Simulation summary

Within B3LYP-D4/C-PCM with no outer waters, the aqueous [In(C2H6O2)(H2O)5]³⁺ ion (octahedral, singlet, ligand bound by 1 alcohol OH, protonated at alcohol O and coordinated alcohol O; ligand, in any protonation state: ethylene glycol) is found to have an O–H bond length of the H with the most positive partial charge of 0.974 Å, a ZPE of 562.7 kJ mol⁻¹ and an In coordination number of 6.

Within B3LYP-D4/C-PCM with no outer waters, the [Zn(SO4)(OH)(H2O)4]⁻ anion in water (octahedral, singlet, ligand bound by 1 sulfuryl O; ligand, in any protonation state: sulfate) is found to have an O–H bond length of the H with the most positive partial charge of 0.971 Å, a ZPE of 332.9 kJ mol⁻¹ and a Zn coordination number of 6.

Within B3LYP-D4/C-PCM with no outer waters, [Ga(C4H5NO4)(H2O)3]⁺(aq) (octahedral, singlet, ligand bound by 1 amine N and 2 carboxyl O; ligand, in any protonation state: L-aspartate) is found to have an O–H bond length of the H with the most positive partial charge of 0.974 Å, a ZPE of 468.5 kJ mol⁻¹ and a Ga coordination number of 6.

the neutral complex [AsCl(OH)2] in water (trigonal pyramid, spin singlet) was studied in B3LYP-D4/C-PCM with no outer waters, where its O–H bond length of the H with the most positive partial charge equals 0.975 Å, its ZPE equals 73.6 kJ mol⁻¹ and its As coordination number equals 3.